DFT results

We ran DD-r²SCANH on LiSbO2 (C2/c) and found that its theoretical direct gap Eg,dir is 4.651 eV. When LiRuO3 (P21/m) is calculated with DFT-PBEsol, the formation energy from the elements is -1.29 eV per atom. We ran DFT (r2SCAN) on SiGe5P8 (Cc) and found that its D_calc is 3.469 g cm⁻³, its mean nearest-neighbor separation is 2.298 Å, its unit-cell parameter a is 9.915 Å, its lattice parameter b is 17.14 Å, its c lattice constant is 7.200 Å and its conventional unit cell angle β is 90.51 °. We ran r²SCAN+SOC on TiNbCu3Al (Amm2) (on the lattice of TiNbRu3Al) and found that its DOS near EF (about ±0.2 eV) is 0.803 states/eV per atom.